Simulation summary

HfN2Ti [P4/mmm, no. 123] ((100) plane strained biaxially by -1%) was studied in PBEsol, where its average volume per atom equals 10 Å³ per atom.
Within PBEsol, NbO4Tl [Cmmm, no. 65] is found to have a mh* (harmonic average over directions) of 2.139 m_0, a Hill shear modulus of 53.07 GPa and an isotropic Young's modulus in the Voigt–Reuss–Hill (VRH) scheme of 142.9 GPa.
Within PET-OMAD-S+D3(BJ) (machine-learned potential), Al4AsP3 [Pm, no. 6] ((100) plane strained biaxially by +0.75%) is found to have a total energy per atom referenced to zero strain of 1.094 meV atom⁻¹ and a direction-averaged in-plane stress σip (positive for tension) of 1.133 GPa.
Al4C4LuY [P4/m, no. 83] was studied in PBEsol, where its formation energy equals 0.2 eV per atom.
MoW2 [P-3m1, no. 164] ((0001) plane strained biaxially by +1.5%) was studied in PBE, where its average DOS within approximately ±0.2 eV of the Fermi level equals 0.506 states/eV per atom and its average vF equals 7.597 10⁵ m/s.
BP2Sb [P3m1, no. 156] was studied in PET-MAD-S 1.6 (machine-learned potential) (remark: without LO-TO splitting), where its maximum zone-center phonon frequency (no LO-TO splitting) equals 647 1/cm.
GeSi [Pmm2, no. 25] ((001) in-plane biaxial strain of +3%, no out-of-plane cell relaxation) was studied in B3LYP, where its calculated band gap equals 1.4 eV. When Si0.5Ge0.5 (alloy, amorphous) is measured, the optical gap is 1.45 eV (film, hydrogenated a-Si,Ge:H, about 50 at.% Ge, glow discharge, Tauc plot).
Within PBE, Cd3MgS2Se2 [P3m1, no. 156] (lattice fixed to that of MgZn3S2Se2) is found to have a calculated band gap of 1.4 eV.
Hf3S5Se3Zr [Pm, no. 6] was studied in HSE06, where its calculated minimum vertical band gap equals 1.190 eV.
Ge2Si3Sn [P3m1, no. 156] was studied in PET-MAD-S 1.6 (machine-learned potential), where its bulk modulus B equals 69 GPa.
Within AM05, GeNi4Pt4Si7 [Pm, no. 6] ((001) plane strained biaxially by -3.6%) is found to have an average DOS within approximately ±0.4 eV of the Fermi level of 0.315 states/eV per atom.
A two-dimensional (2D) nanosheet of NbSe4W (in-plane strain: +1.5%, biaxial) was studied in PBEsol, where its work function φ equals 5.4 eV.
Within PBE, Er2CoS4 [Fd-3m] is found to have an a of 10.85 angstrom.
AgIn2N [P4/mmm, no. 123] was studied in PET-OMat-S (machine-learned potential) (remark: without LO-TO splitting), where its maximum zone-center phonon frequency (no LO-TO splitting) equals 490 1/cm.
BaCaO6Ti2 [P4/mmm, no. 123] (uniaxial [110] strain of -1%) was studied in r2SCAN (remark: doubtful), where its mh* (harmonic average over directions) equals 1.234 m_0.
BrClPt [Cc, no. 9] ((010) plane strained biaxially by +1.5%) was studied in rev-vdW-DF2, where its total energy per atom referenced to zero strain equals 1.682 meV atom⁻¹ and its direction-averaged in-plane stress σip (positive for tension) equals 0.808 GPa.
Within PBEsol, Hf3N5V2 [Immm, no. 71] is found to have an average DOS within approximately ±0.2 eV of the Fermi level of 0.536 states/eV per atom, a spin polarisation near the Fermi level of 30.60 % and a maximum atom-resolved spin moment of 1.117 μB.
Within rev-vdW-DF2, ScGe2SbTe5 [P3m1] (-0.5% uniaxial strain along [11-20]) is found to have a mh* (harmonic average over directions) of 0.128 m_0, a total energy per atom referenced to zero strain of 0.157 meV atom⁻¹ and a uniaxial stress (tension positive) of -0.314 GPa.
Within rigid-ion Morse (force field), GeO12Si4Sn [C2, no. 5] ((001) plane strained biaxially by -1%) is found to have a total energy per atom referenced to zero strain of 0.696 meV atom⁻¹ and a direction-averaged in-plane stress σip (positive for tension) of -0.768 GPa.
Within PBEsol, GaNaOS [P3m1, no. 156] is found to have an average DOS within approximately ±0.2 eV of the Fermi level of 0.307 states/eV per atom.
Within r2SCAN, SrC2N2Se2 [C2/c] is found to have an average volume per atom of 21 Å³ per atom.
CSi2 [I4/mmm, no. 139] was studied in PBEsol, where its average volume per atom equals 16 Å³ per atom.
Within MACE-MPA-0 (machine-learned potential), Hf3NbO8 [I-42m, no. 121] (remark: without LO-TO splitting) is found to have a maximum zone-center phonon frequency (no LO-TO splitting) of 657 1/cm.
Cu2CN2 [I4/mmm] (-2.25% biaxial strain in the (100) plane) was studied in WC, where its calculated band gap equals 0.3 eV.
Bi2CoTe4 [R-3m, no. 166] was studied in rev-vdW-DF2, where its net magnetic moment μ equals 0.1 Bohr magnetons per atom.
HfMoO8TiW [Pmmm, no. 47] ((100) plane strained biaxially by +2%) was studied in PBE, where its average volume per atom equals 12 Å³ per atom.
SnGe3HfSiAs8 [Pm] was studied in WC (remark: doubtful: it includes the strain energy of another functional's geometry), where its formation energy equals 0.1 eV per atom.
Within HSE06@PBE, InGa2AlO6 [R3] (+1.12% shear strain between [0001] and [11-20]) is found to have a calculated band gap of 4.3 eV.
Within r2SCAN, cesium strontium bromide [Pnma, no. 62] is found to have a calculated minimum vertical band gap of 5.081 eV.
Within PBEsol, AgAuIn2Pd2 [P3m1, no. 156] ((11-20) in-plane biaxial strain of +1.6%, no out-of-plane cell relaxation) is found to have an average DOS within approximately ±0.2 eV of the Fermi level of 0.397 states/eV per atom, a total energy per atom referenced to zero strain of 7.767 meV atom⁻¹ and a direction-averaged in-plane stress σip (positive for tension) of 4.315 GPa.
Hf3TiGe4 [Cmmm] was studied in AM05, where its average volume per atom equals 19 Å³ per atom.
A sheet of BiSb3Se2Te4 (-0.5% uniaxial strain along a shortest lattice vector) was studied in PET-MAD-S 1.6 (machine-learned potential), where its total energy per atom referenced to zero strain equals 0.123 meV atom⁻¹ and its in-plane uniaxial stress (+ tensile, − compressive) equals -0.252 N/m.